compound & space group & system & functional & remark & result \\
\hline
GaAlAs2 (space group P-4m2) in which Cd replaces 6.25% of the Ga atoms (6.8×10²⁰ cm⁻³) & - & ordered alloy, periodic dopants in charge state q = 0, undoped lattice parameters from r2SCAN, w/o SOC & r2SCAN & not checked against measurements & Fermi level depth below the valence band maximum (undoped host, rigid-band approximation, same hole concentration) 0.186 eV; D(E_F) for rigid bands of the pure host at matched hole density 5.9e+21 per eV per cm³ \\
gaseous BiCl2 & - & name: bismuth dichloride & binary-encounter-Bethe (BEB) theory on G0W0 levels//ωB97X-D3(BJ) & this method missed its lab check & maximum total electron ionization cross section σ_max 12.1 Å² \\
interstitially incorporated Hf in amorphous Zr41Si11N48 & - & relaxed from the largest voids, site-averaged & r2SCAN & a learned potential made the glass & QTAIM charge of Hf at the equilibrium position 2.06 e; V_Bader(Hf) at the energy minimum 13.1 Å³; m_Hf at the local minimum 0 μ_B; shortest Hf–X distance (X = any atom), relaxed geometry 2.07 Å \\
Si & - & defect pair of a Zn substitutional and a Fe interstitial defect, lowest-energy configuration for each charge state & HSE06 & - & lowest eigenvalue of the elastic dipole tensor in charge state 0 (positive for lattice expansion) 3.3 eV; intermediate eigenvalue of the elastic dipole tensor in charge state 0 (positive for lattice expansion) 4.3 eV; largest principal value of the elastic dipole tensor in charge state 0 (positive for lattice expansion) 7.7 eV \\
P42/nmc tetragonal ZrO2 containing 9.38% yttrium and 9.38% vanadium on the metal sites & - & zero stress, one Zr26Y3V3O64 special quasirandom structure (SQS) & r2SCAN & the same calculation in r2SCAN+rVV10 missed its lab check; the polar phase is strongly distorted & total energy difference with respect to the polar Pca2_1 polymorph -39.9 meV per formula unit \\
alpha-Al2O3 & R-3c & Zn on Al's site next to a vacancy of O, in its lowest form at each charge & DD-r2SCAN & the supercell may bias an open shell's anisotropy; not checked against measurements & lowest eigenvalue of the elastic dipole tensor in charge state 0 (positive for lattice expansion) 2.2 eV; intermediate eigenvalue of the elastic dipole tensor in charge state 0 (positive for lattice expansion) 5.1 eV; largest principal value of the elastic dipole tensor in charge state 0 (positive for lattice expansion) 9.5 eV \\
C2H2 adsorbed on Co/Si-terminated CoSi2(110) & - & - & detailed balance with unit sticking on optB88-vdW//rev-vdW-DF2 & the same calculation in rev-vdW-DF2 missed its lab check on binding energies & log10 of the rate constant for desorption in s⁻¹ at 200 °C -9.1; log10 of the rate constant for desorption in s⁻¹ at 300 °C -4.5; log10 of the rate constant for desorption in s⁻¹ at 400 °C -1.3 \\
otherwise H-saturated Ge(001)(2×1) & - & reaction Si2H5* + H* → SiH2* + SiH4(g) (elimination from an adsorbed fragment; the group's SiH3 leaves with the other site's H, and its Si atom bonds to that site) at neighbouring atoms of two dimers in one row (Ge-Si2H5 and Ge-H), slab model with a 2.56 nm² lateral cell & rev-vdW-DF2//r2SCAN+rVV10 & not checked against measurements & ΔE_rxn (separated products) 0.88 eV; ΔE(ads. products), pre-desorption reaction energy 0.70 eV; desorption energy of the gas-phase product 0.17 eV \\
thermal ALD of Ru on Ru(10-15) from Ru(EtCp)(dmpd), then O3 & - & doses: 10 Pa for 2 s then 100 Pa for 10 s, with 5 s purges, dmpd: 2,4-dimethylpentadienyl & a mean-field microkinetic model on optB88-vdW//rev-vdW-DF2 (worse than guessing on published processes) & this model missed its lab check; every site acts as a step edge in the model; the precursor already loosens a ligand as it lands; the model has no sink for the precursor's carbon, so any that stays limits growth; saturation is unsure, as dense layers rebuild the surface & ALD window lower temperature limit, 50–400 °C scan 200 °C \\
surface step AlH3F* + ZrF3* → ZrHF3* + AlH2F* at the Al-terminated (110) facet of D0_23-type ZrAl3 & - & - & harmonic transition-state theory on r2SCAN+rVV10//rev-vdW-DF2 & the same calculation in rev-vdW-DF2 missed its lab check on barriers & lg(k_f/s⁻¹) at 200 °C, site-normalised, unit coverages 10.6; lg(k_f/s⁻¹) at 300 °C, site-normalised, unit coverages 11.1; lg(k_f/s⁻¹) at 400 °C, site-normalised, unit coverages 11.4; log10 of the backward rate constant in site⁻¹ s⁻¹ at 300 °C and unit coverages 3.9 \\
Ir & #225 & chlorine atoms randomly occupying iridium lattice sites, 2.9 defects per 100 lattice sites, static lattice, directionally averaged & r2SCAN + Kubo-Greenwood on PBEsol geometries & - & electrical resistivity in the T → 0 limit 14.7 μΩ·cm; residual resistivity per unit defect concentration 5.1 μΩ cm per % of sites \\
ordered Hf0.5Zr0.5O2 & #7 & defect pair of a Mg-for-Hf substitution and an O vacancy, polar orthorhombic phase, Hf and Zr in alternate (001) planes, charge -1, spin 1/2, on the O site with 2 Hf and 1 Zr at a mean 2.11 Å, about C1 symmetry, nucleus: Hf with 6 O at 2.01 to 2.23 Å, 3.58 Å from the atom with the most spin & PBEsol on HSE06 geometries & the isotropic part lacks core polarization & isotropic hyperfine coupling constant of ¹⁷⁷Hf 82.5 MHz; axial part (A∥ − A_iso)/2 of the ¹⁷⁷Hf hyperfine tensor 9.39 MHz \\